Calculations on Tc9Al8Ge10 (space group I4mm) (temperature: 1600) with PET-MAD yield a CTE anisotropy Δα (max − min over a, b and c) between 300 K and 1600 K, from MD using a universal MLIP of 5.4 10⁻⁶/K.
With PET-MAD, we obtain for Lu27In7ZrN35 (space group R3) (temperature: 1600) a CTE anisotropy Δα (max − min over a, b and c) between 300 K and 1600 K, from MD using a universal MLIP of 0.7 10⁻⁶/K.